Ca<sub>2</sub>Sr<sub>2</sub>P<sub>2</sub>S [I4/mmm] by GGA-PBEsol → hole conductivity effective mass (directional harmonic mean) 0.508 m_e, elastic stiffness constant C<sub>11</sub> 116.3 GPa, elastic stiffness constant C<sub>12</sub> 4.18 GPa, elastic stiffness constant C<sub>13</sub> 14.97 GPa, elastic stiffness constant C<sub>33</sub> 114.9 GPa
PbCaTeBr<sub>2</sub> [P2/m] by r²SCAN+rVV10 → hole conductivity effective mass (directional harmonic mean) 1.130 m_e, Γ-point frequency of the computational cell's topmost phonon branch 203.9 cm⁻¹, formation energy referenced to the R-3m phases of Pb<sub>2</sub>TeBr<sub>2</sub> and Ca<sub>2</sub>TeBr<sub>2</sub> -4.050 meV per atom